Computed values

## Al-Sc compound Al2Sc (Fd-3m), V_Sc-C_i pair, in a hole beside the vacant site
LAK + defect scattering theory results
remark: not checked against measurements
Δρ0/c in the dilute limit: 38.8 μΩ cm per at.%